Computed values

When LaO6Ti2Y in P-3m1 is calculated with PBE (remark: doubtful), the DOS within ~0.2 eV of E_F is 0.493 states/eV per atom and the spin polarisation in the vicinity of the Fermi level is 37.42 %.
We ran r²SCAN on ordered Zr0.5Ti0.5N in P4/mmm and found that its DOS within ~0.2 eV of E_F is 0.411 states/eV per atom, its mean magnitude of the group velocity on the Fermi surface is 7.434 10⁵ m/s, its arithmetic mean of the Voigt and Reuss shear moduli is 172.2 GPa, its aggregate Young's modulus Y (VRH) is 426.6 GPa, its C11 is 498.3 GPa and its C12 is 195.8 GPa.
We ran PBE+D3(BJ) on Pt3SSe5 in R3 (remark: doubtful) and found that its DOS within ~0.2 eV of E_F is 0.203 states/eV per atom.
We ran PBE on HfZrVTe6 in P3m1 (+1.5% uniaxial strain along [1-100]) and found that its DOS within ~0.2 eV of E_F is 0.480 states/eV per atom, its spin polarisation in the vicinity of the Fermi level is 42.65 % and its maximum spin magnetic moment on a single atom is 1.929 Bohr magnetons.
When As4Mo3Ta in P-6m2 (+2% uniaxial strain along [0001], other dimensions held) is calculated with MS2, the DOS within ~0.2 eV of E_F is 0.368 states/eV per atom.
When AlBP2 in C2/m is calculated with rVV10 (remark: doubtful), the DOS within ~0.2 eV of E_F is 0.029 states/eV per atom.
We ran PBEsol on CoNi3Ge2Si2 in P4mm (+1.6% uniaxial strain along [001], other dimensions held) and found that its DOS within ~0.2 eV of E_F is 0.224 states/eV per atom, its strain energy per atom is 3.270 meV/atom and its longitudinal stress in uniaxial tension (+) or compression (−) is 5.483 GPa.
When a two-dimensional crystal of NbS4W is calculated with r²SCAN, the DOS within ~0.2 eV of E_F is 0.391 states/eV per atom.
We ran PBE+U on CrO6Sr2Ti in P4/mmm and found that its DOS within ~0.2 eV of E_F is 0.385 states/eV per atom, its spin polarisation in the vicinity of the Fermi level is 93.39 % and its maximum spin magnetic moment on a single atom is 1.905 Bohr magnetons.
We ran PBEsol on AsMn2SbZn2 in P4mm and found that its DOS within ~0.2 eV of E_F is 0.688 states/eV per atom, its spin polarisation in the vicinity of the Fermi level is 6.55 % and its maximum spin magnetic moment on a single atom is 2.794 Bohr magnetons.
We ran PW91 on Ta3Si5 in P4/mmm (on the lattice of Ta3Ge5) and found that its DOS within ~0.2 eV of E_F is 0.797 states/eV per atom.
When titanium(IV) sulfide in P-3m1 (-1.5% biaxial strain in the (0001) plane) is calculated with LDA, the DOS within ~0.2 eV of E_F is 0.235 states/eV per atom, the mean magnitude of the group velocity on the Fermi surface is 4.343 10⁵ m/s, the strain energy per atom is 4.771 meV/atom and the mean biaxial stress (tension positive) is -2.934 GPa.